DFT results

* Nb substituting for Al at the Σ3 (111)[1-10] symmetric tilt grain boundary in CsCl-type RhAl, substituting on the most open Al site, one solute atom per 0.61 nm²: r²SCAN (remark: not checked against measurements) segregation energy from a substitutional site in bulk RhAl (negative if bound) -0.12 eV